First-principles data

- VN in P-6m2, Na migration by the vacancy mechanism, on V's site, paired with a vacancy of V, rich limits set by the pure elements or spontaneous vacancies, ignoring other compounds: r2SCAN (remark: this method missed its lab check; a structure wasn't relaxed in its final electronic state; diffusion in real samples may be far faster) activation energy of diffusion with equilibrium vacancies (V-rich) 6.66 eV, activation energy of diffusion with equilibrium vacancies (N-rich) 3.95 eV
- Mo2C in Pbcn, Cr migration by the vacancy mechanism, on Mo's site, paired with a vacancy of Mo, axes a < c < b, rich limits set by the pure elements or spontaneous vacancies, ignoring other compounds: PBEsol on r²SCAN geometries (remark: the same calculation in r2SCAN missed its lab check; diffusion in real samples may be far faster) activation energy of diffusion with equilibrium vacancies (Mo-rich) 5.59 eV, activation energy of diffusion with equilibrium vacancies (C-rich) 5.29 eV
- trigonal Ni2Al3 in No. 164, vacancy-assisted lanthanum migration, at a Ni lattice site with a paired Ni vacancy, rich limits bounded by the pure elements or by spontaneously forming vacancies, no competing compounds included: r2SCAN (remark: this method missed its lab check; an upper bound; diffusion in real samples may be far faster) activation energy of diffusion with equilibrium vacancies (Ni-rich) 4.10 eV, activation energy of diffusion with equilibrium vacancies (Al-rich) 2.50 eV
- hexagonal osmium in No. 194, vacancy-assisted scandium migration, occupying the Os lattice site, associated with a missing Os atom: r2SCAN (remark: this method missed its lab check on differences between solutes) activation energy of diffusion with equilibrium vacancies 6.02 eV, activation energy of diffusion at a fixed vacancy concentration 2.75 eV